r2SCAN0 gives tetragonal Sr3SiO5 (P4/ncc, tetragonal) a static dielectric constant of 12.
Experimentally, TiO2 (rutile, P42/mnm) has a static permittivity of 173 (single crystal, along the principal crystal axis). HSE gives TiO2-II (Pbcn, orthorhombic) a static dielectric constant of 67.
r²SCAN gives orthorhombic ZnSiO3 (Pnma, orthorhombic) a static dielectric constant of 19.
Measurements on ZnS (phase not stated) find a static permittivity of 8.3 (300 K). r2SCANh gives 15R-ZnS a static dielectric constant of 8.
r²SCAN predicts that triclinic Re2Rb4O9 (P1, triclinic) has a static dielectric constant of 6.
r²SCAN predicts that monoclinic BiNa2SbSe4 (C2, monoclinic) has a static dielectric constant of 39.
r2SCANh gives monoclinic Zn3Hg2S5 (C2, monoclinic) a static dielectric constant of 12.
B3LYP gives orthorhombic Li2ZnAl2C5N10 (C222_1, orthorhombic) a static dielectric constant of 14.